Simulation summary

β-SiC, B_{C}–P_{Si} center by HSE (remark: shallow levels aren't counted) => most positive stable net charge 1 e, most negative thermodynamically stable charge state 0 e
monoclinic HfO₂ (P2₁/c), Ba_{Hf}–Sc_{Hf} center by HSE (remark: the host may rearrange around Ba_Hf–Sc_Hf(0); shallow levels aren't counted) => most positive stable net charge 0 e
beta-Ga2O3 (C2/m), Ti on Ga's site by HSE (remark: shallow levels aren't counted) => most positive stable net charge 1 e, most negative thermodynamically stable charge state 0 e
baddeleyite (ZrO₂), Ge_{Zr}–Y_{Zr} center by HSE (remark: the host may rearrange around Ge_Zr–Y_Zr(+1); shallow levels aren't counted) => most positive stable net charge 1 e
hexagonal La₂O₃, V_{O} center by HSE (remark: shallow levels aren't counted) => most positive stable net charge 2 e, most negative thermodynamically stable charge state -2 e
α-quartz SiO2 (P3221), C on Si's site next to interstitial Cu by HSE (remark: C_Si–Cu_i can rearrange into a lower defect; shallow levels aren't counted) => most positive stable net charge 2 e
Si-I, Ge_{Si}–Siᵢ center by HSE (remark: shallow levels aren't counted) => most positive stable net charge 2 e, most negative thermodynamically stable charge state -1 e
wurtzite GaN (P63mc), Li on Ga's site next to Sc on Ga's site by HSE (remark: shallow levels aren't counted) => most positive stable net charge 1 e, most negative thermodynamically stable charge state -2 e
α-Al2O3 (R-3c), C on Al's site next to F on O's site by HSE (remark: C_Al–F_O can rearrange into a lower defect; shallow levels aren't counted) => most positive stable net charge 3 e